Q: What does optB88-vdW give for Sr on the Ba site (SrBa) in MnBa3N3 (P6_3/m) (1 in 12) (remark: doubtful)?
A: The total spin moment per cell is 3.864 μ_B.

Q: What does HSE06 hybrid DFT give for ordered Sr0.25Ca1.75Ni (P1) (remark: doubtful: it includes the strain energy of another functional's geometry)?
A: The heat of formation is -0.1 eV per atom.